Calculated properties

We ran DD-r2SCANH on Li2CrO4 [Fd-3m] and found that its calculated bandgap is 4.9 eV.
When Cu2MgAl2Te5 [Cm] is calculated with HSE06, the calculated bandgap is 1.9 eV.
When LaLu3O6 [R3] is calculated with r2SCANh, the calculated bandgap is 5.5 eV.
When Li2AgI3 [P-3m1, No. 164] is calculated with HSE06, the calculated bandgap is 3.6 eV.